According to PBE, GdHf2Ge2 (space group I4/mmm) has a mass density of 10.00 g/cm^3, an average distance from each atom to its closest neighbor of 2.770 Å, a lattice parameter a of 4.232 Å, a c-axis lattice parameter of 12.22 Å and an average Hf-site bond length (4 nearest neighbors) of 2.773 Å.